Computed values

Formula & Symmetry & System & Method & Remark & Result \\
\hline
CaGeSi & R3m & - & TPSS & doubtful: it includes the strain energy of another functional's geometry & ΔEf -0.5 eV atom⁻¹ \\
Fe3Co3Si2 & R3m, no. 160 & -4.5% (0001) biaxial strain, out-of-plane dimension fixed & LDA & doubtful & D(E) averaged from about 0.2 eV below to about 0.2 eV above EF 0.504 states/eV per atom; spin polarisation in the vicinity of the Fermi level -16.41 % \\
SnSi2Ge3 & P3m1, no. 156 & +2% [0001] uniaxial strain, lateral dimensions fixed & SevenNet-l3i5 (machine-learned potential) & - & elastic strain energy 3.223 meV per atom; uniaxial normal stress (compression negative) 2.101 GPa \\
NbMoN & P3m1, no. 156 & - & SevenNet-l3i5 (machine-learned potential) & - & min. optical phonon freq. at Γ (imag. as negative) 108.1 1/cm \\
wurtzite SiGe & P63mc & - & PBE & - & modulus of rigidity (Hill average) 55.04 GPa; Young's modulus E in the Hill approximation 132.6 GPa; energy relative to the Imm2 phase 19.45 meV per atom \\
Ti3MoSi3Ge & Pm & -3% uniaxial strain along [100], other dimensions held & PBEsol & doubtful: it relaxed to a cell whose proportions differ from the given one's by over 8% & D(E) averaged from about 0.2 eV below to about 0.2 eV above EF 0.576 states/eV per atom; elastic strain energy 9.034 meV per atom; uniaxial normal stress (compression negative) -6.537 GPa \\
MnFePt & P3m1, no. 156 & - & RPBE & - & D(E) averaged from about 0.2 eV below to about 0.2 eV above EF 1.301 states/eV per atom; average Fermi velocity 3.219 10⁵ m/s \\
NiCuAl & Cm, no. 8 & +2.4% [001] uniaxial strain, lateral dimensions fixed & PBE & - & D(E) averaged from about 0.2 eV below to about 0.2 eV above EF 0.515 states/eV per atom; elastic strain energy 4.671 meV per atom; uniaxial normal stress (compression negative) 4.859 GPa \\
HfCo2Cu & P3m1, no. 156 & - & PBEsol & - & D(E) averaged from about 0.2 eV below to about 0.2 eV above EF 0.917 states/eV per atom; average Fermi velocity 2.723 10⁵ m/s; spin polarisation in the vicinity of the Fermi level -43.55 %; max. atomic spin moment ms 1.704 μB \\
Mn2Cu3 & I4/mmm & +1% uniaxial strain along [100], other dimensions held & PBEsol & - & theoretical band gap Eg 0.0 eV \\
CSi2 & C2/m, no. 12 & - & CHGNet 0.3.0 (machine-learned potential) & - & mean atomic volume 13 Å³ per atom \\
Mg3CrAl9Si5 & P-62m, no. 189 & - & PBE & - & ΔEf 0.0 eV atom⁻¹ \\
V2TaTiC4 & P2/c, no. 13 & (100) biaxial strain, ε = -1.5% & PET-OMAD-S (machine-learned potential) & - & elastic strain energy 7.198 meV per atom; average in-plane stress (tensile positive) -8.066 GPa \\
WMoSTe3 & P3m1, no. 156 & ε_[1-100] = +1.2%, uniaxial & LDA & doubtful: the gap is so narrow that the bands may be crossed or inverted & theoretical band gap Eg 0.1 eV \\
TiMo & Cmmm, no. 65 & - & optB88-vdW & - & ΔEf -0.1 eV atom⁻¹ \\
ZnZrI6 & R3, no. 146 & - & PET-OMat-S+D3(BJ) (machine-learned potential) & - & bulk elastic modulus 13 GPa \\